{"formula": "gas-phase ion-pair formation e⁻ + GaMe2(NCO) → GaMe(NCO)⁺ + CH3⁻ + e⁻", "xc": "B2GP-PLYP-D3(BJ)//ωB97X-D3(BJ)", "remark": "not checked against measurements", "thermochemical threshold energy at 0 K [eV]": 10.11}
{"formula": "Si(100)-(2×1), with one H on each dimer atom", "case": "etch step (*Si)SiH3 → *SiH + SiH2(g) (SiH2 leaving; once the site has reacted with 2 H2), 1.18 nm² cell", "xc": "r²SCAN+rVV10", "remark": "may include the relief of strain in an etched pit", "change in the cell's outward dipole (after the step, with any gaseous product gone, from the surface before the step) [e Å]": 0.02}
{"formula": "Ru2Si", "sg": "#62", "case": "Ru on Si's site paired with interstitial Si, most stable configuration found", "xc": "r2SCAN", "relaxation volume (96-site supercell) [Å³]": 20.2, "Bader charge of the antisite Ru atom [e]": 0.01, "Bader charge of the interstitial Si atom [e]": 1.33}
{"formula": "the reaction SiCl3CH2CHCH2* → CH2CHCH2* + SiCl3* on Si-terminated NiSi2(111)", "xc": "harmonic transition-state theory on optB88-vdW//rev-vdW-DF2", "remark": "the same calculation in rev-vdW-DF2 missed its lab check on barriers", "log10 of the forward rate constant in s⁻¹ (200 °C)": -1.3, "log10 of the forward rate constant in s⁻¹ (300 °C)": 1.3, "log10 of the forward rate constant in s⁻¹ (400 °C)": 3.2, "log10 of the backward rate constant in s⁻¹ (300 °C, per site at unit coverages)": -2.1, "log10 of the reaction probability per collision from the gas (300 °C)": -7.3}